Simulation summary

CaTiB$_4$ (P6/mmm); DFT (r2SCAN); formation energy: -0.66 eV/atom
PbAl$_2$HfSe$_6$ (R-3); DFT (r2SCAN); mean electronic relative permittivity: 8.045; long-wavelength refractive index (mean over directions): 2.836
ordered IrGa$_{0.5}$Al$_{0.5}$ (P4/mmm); optB88-vdW; volume: 14.2 Å³/atom
ordered Rb$_{0.5}$K$_{0.5}$LiSe (P4mm), biaxially strained by -3% in the (110) plane; DD-RSH-CAM; calculated smallest direct gap: 4.588 eV